Simulation summary

Q: What does RPBE give for the (0001) facet of Zr$_{4}$TlC$_{2}$Bi$_{3}$ in R$\bar{3}$m (remark: on (0001), next to Bi and Tl)?
A: The DFT-RPBE H$_{2}$ dissociation barrier starting from the gas-phase molecule is 1.94 eV, the transition-state energy E$_{TS}$ for dissociative adsorption of H$_{2}$ with the RPBE functional is 1.94 eV and the E$_{ads}$(dissociated H$_{2}$, adjacent fragments, RPBE) is 1.77 eV.

Task: estimate the r2SCAN+rVV10 result for CsTh$_{2}$I$_{5}$ in P$\bar{1}$.
Answer: surface energy weighted by Wulff facet area fractions 0.22 J/m², percentage area of the main crystallographic form in the equilibrium habit 61 %, flatness of the minimum-surface-energy crystal shape 3.15, elongation ratio of the Wulff shape 1.16, sphericity Ψ of the equilibrium particle shape 0.71 and E$_{f}$ of a 5 nm nanoparticle -1.244 eV/atom

Task: estimate the DFT (r2SCAN) result for Zr2VAl3 in Cmcm.
Answer: net magnetization 0.00 μB per atom

Q: What does DFT (r2SCAN) give for Mg$_{2}$In$_{2}$N$_{3}$ in P$\bar{3}$m1?
A: The formation energy per atom is -0.42 eV/atom.

Q: What does DFT (r2SCAN) give for Np$_{4}$Te$_{5}$ in I4/m?
A: The density is 8.36 g/cm³, the E$_{hull}$ (compound itself excluded from the hull) is 10 meV atom⁻¹, the cohesion energy is 4.59 eV/atom and the density of states at the Fermi level is 0.54 per eV per atom.

Task: estimate the DFT (r2SCAN) result for the (110) surface of BeAl2GeAs4 in I-42m.
Answer: surface energy 0.87 J/m²

Q: What does DFT (r2SCAN) give for BeGa$_{2}$O$_{4}$ in Pnma?
A: The formation energy per atom is -2.33 eV/atom.

Q: What does r2SCAN with spin-orbit coupling give for BiSc$_{4}$IrSb$_{4}$I$_{30}$ in P1?
A: The spin splitting at the bottom of the conduction band with the r2SCAN meta-GGA is 16 meV, the linear spin-splitting coefficient at the conduction band minimum (r2SCAN) is 0.21 eV Å, the Rashba contribution to the spin texture at the conduction band edge (r2SCAN) is 47 %, the proportion of conduction band edge spin polarization along one axis, r2SCAN meta-GGA is 97 %, the overall uniaxial spin fraction at the conduction band minimum in r²SCAN is 96 % and the valley splitting energy at the top of the valence band with the r2SCAN meta-GGA is 0.000 meV.

Q: What does r2SCAN+U give for FeSi$_{16}$C$_{15}$ in Cm (element: Fe)?
A: The average Hubbard interaction ⟨U⟩ by the linear-response (LR) method at the r2SCAN level is 6.09 eV.

Q: What does DFT (r2SCAN) give for Li2MgNi3O8 in R-3m?
A: The formation energy per atom is -1.56 eV/atom.

Q: What does DFT (r2SCAN) give for the (0001) facet of Pd$_{20}$In$_{4}$B$_{3}$ in P$\bar{3}$m1?
A: The workfunction is 4.79 eV.

Q: What does DFT (r2SCAN) give for the (101) surface of ScPtGe in Pnma?
A: The workfunction is 3.68 eV.

Task: estimate the DD-r2SCANH with spin-orbit coupling result for GaPaSe$_{4}$ in C2/m.
Answer: theoretical energy band gap 2.43 eV

Task: estimate the DFT (r2SCAN) result for Ge$_{3}$Se$_{5}$ in Pmmn.
Answer: G-modulus 14 GPa and modulus of elasticity in tension 36 GPa

Task: estimate the r2SCAN+rVV10 result for Sr$_{2}$Mg$_{3}$Se$_{5}$ in P2/m.
Answer: theoretical lowest direct bandgap 2.66 eV

Q: What does DFT (r2SCAN) give for the (1 1 0) facet of Lu$_{6}$Fe$_{4}$Pd$_{5}$ in Cmmm?
A: The workfunction is 3.63 eV.

Q: What does an estimate of Ce³⁺'s light (r2SCAN+U ΔSCF and a learned potential's force constants) give for Na$_{2}$Ba$_{5}$Mg$_{3}$H$_{18}$ in R$\bar{3}$?
A: The estimated ΔE$_{Stokes}$(Ce³⁺) is 0.34 eV and the estimated FWHM of each of the two Ce³⁺ emission bands at room temperature is 288 meV.

Task: estimate the DFT (r2SCAN) result for SrMn$_{2}$N$_{4}$ in I422.
Answer: maximum local magnetic moment 0.98 μB, saturation magnetization 0.00 T and energy by which FM order is favored over the best competing order -92 meV per magnetic atom

Q: What does DFT (r2SCAN) give for VRu$_{5}$Ir$_{2}$ in Amm2?
A: The RMS Fermi velocity v$_{F}$,rms is 5.28 10⁵ m/s, the plasma frequency for light polarized along a is 4.55 eV, the ħω_p,b is 5.62 eV and the Drude plasma frequency for E ∥ c is 5.66 eV.

Task: estimate the DFT (r2SCAN) result for DyPaO$_{4}$ in I4$_{1}$/amd (remark: 4f moments left out).
Answer: net magnetization 0.00 μB per atom

Task: estimate the DFT (r2SCAN) result for Gd2Hf3 in Cmcm.
Answer: average volume per atom 26.7 A^3/atom

Q: What does DFT (r2SCAN) give for HfZr$_{2}$CTe in Cmcm?
A: The theoretical energy band gap is 0.00 eV.

Q: What does r2SCAN+rVV10 give for SrMgTe$_{2}$ in R$\bar{3}$m?
A: The net magnetization is 0.00 μB per atom.

Task: estimate the DFT (r2SCAN) result for the (1 1 0) facet of CaCdBe(SeO$_{4}$)F$_{4}$ in I$\bar{4}$m2.
Answer: surface energy 0.49 J/m²

Q: What does HSEsol give for Ba12Zn11Zr2SnS28 in P1?
A: The formation energy per atom is -1.65 eV/atom.

Q: What does r2SCAN+rVV10 give for Ga$_{4}$AlN$_{5}$ in P$\bar{4}$m2?
A: The static ε$_{r}$ is 9.4.

Q: What does derived from HSE06, and from the study of doping limits (r2SCAN+rVV10, against HSE06's band edges) give for SrSmInSeS$_{3}$ in Pnma?
A: The Fermi energy range ΔE$_{F}$ between the two doping limits is 1.15 eV.

Task: estimate the hybrid DFT (HSE06) result for Sr$_{2}$Ca$_{3}$CdO$_{6}$ in Fddd.
Answer: theoretical lowest direct bandgap 4.54 eV and theoretical SOC-corrected band gap 4.36 eV

Q: What does DFT (r2SCAN) give for Y3Ga5O12 in Ia-3d?
A: The formation energy per atom is -2.82 eV/atom.

Q: What does DFT (r2SCAN) give for HgBeF$_{4}$ in I4$_{1}$/amd?
A: The electronic dielectric permittivity ε$_{el}$ (r2SCAN meta-GGA) is 2.49.

Q: What does DD-r2SCANH with spin-orbit coupling give for powellite (CaMoO$_{4}$)?
A: The E$_{g}$^dir − E$_{g}$ (DD-r2SCANH) is 0.00 eV.

Task: estimate the r2SCAN+U result for Bi24Cu7FeO48 in C2.
Answer: formation energy per atom -1.17 eV/atom